DFT results

At the PBEsol ΔSCF on r2SCAN+rVV10 geometries level, a surface Ru atom (bonded to 2 H and 9 Ru, and to N of the adsorbate; 0.1 Å above the adsorbate-free surface's top heavy atom; one of 2 alike) beside intact adsorbed NH2 on Ru(0001)-(1×1)-H with H in all fcc hollows (coverage 0.99 per nm²) (remark: at best metastable, as a reacted form is lower; a bond of the surface opens) shows a Ru 3d5/2 core-level binding energy (CLBE, Fermi-level reference, aligned to one measured peak) of 279.98 eV and a ruthenium 3d5/2 core-electron binding energy shift (ΔCEBE) from the same level in the substrate of -0.01 eV.